First-principles data

| crystal | case | functional | remark | result |
|---|---|---|---|---|
| As vacancy carrying 2 added F near the interface of an Al2O3 layer on Ga-terminated GaAs(001) | interface 1 (cation-terminated upper (001) face of GaAs under Al2O3), 1.7 Å into GaAs | r²SCAN | one site in one model; the defect moves or rebonds away from this site; includes a wider rearrangement of the stack; a lower state of another sort isn't counted; not checked against measurements | Eb relative to 2 free F atoms (positive if bound), at fixed charge q = +1 10.06 eV; dissociation energy into 2 free F atoms, Fermi level at the VBM of GaAs 10.06 eV; binding energy relative to 2 atomic F (positive if bound), Fermi level at the center of the GaAs bandgap 10.06 eV |
| As vacancy with 2 added F near the interface of Al2O3 on As-terminated In0.5Ga0.5As(001) | in the In0.5Ga0.5As, 1.1 Å away from interface 1 with Al2O3, top (001) face, arsenic termination | HSE06 | one site in one model; not checked against measurements | Eb relative to 2 free F atoms (positive if bound), at fixed charge q = +1 10.89 eV; Eb relative to 2 free F atoms (positive if bound), at fixed charge q = 0 10.81 eV; Eb relative to 2 free F atoms (positive if bound), at fixed charge q = -1 11.23 eV; dissociation energy into 2 free F atoms, Fermi level at the VBM of In0.5Ga0.5As 10.55 eV; binding energy relative to 2 atomic F (positive if bound), Fermi level at the center of the In0.5Ga0.5As bandgap 10.89 eV; binding energy vs. 2 free F atoms (bound if > 0), Fermi energy at the conduction-band minimum of In0.5Ga0.5As 10.89 eV |
| regular Si-Si bond with added 2 F near the interface of SiO2 on relaxed Si0.25Ge0.75(001) | 0.7 Å from interface 2 on the Si0.25Ge0.75 side | HSE06 | one site in one model; not checked against measurements | Eb relative to 2 free F atoms (positive if bound), at fixed charge q = 0 9.16 eV; dissociation energy into 2 free F atoms, Fermi level at the VBM of Si0.25Ge0.75 9.16 eV; binding energy relative to 2 atomic F (positive if bound), Fermi level at the center of the Si0.25Ge0.75 bandgap 9.16 eV; binding energy vs. 2 free F atoms (bound if > 0), Fermi energy at the conduction-band minimum of Si0.25Ge0.75 9.16 eV |